{"formula": "3C-carborundum", "sg": "No. 216", "case": "Rh replacing C, +1 charge state, 1 × 10²⁰ defects per cm³, excluding phonon scattering by free carriers", "xc": "r²SCAN + T-matrix and Boltzmann transport", "remark": "this method missed its lab check on dopants that give free carriers; the defect's scattering is probably a little low; may not be converged in the phonon mesh", "lattice thermal conductivity at 300 K (with only the defect's force-constant change) [W/(m K)]": 282}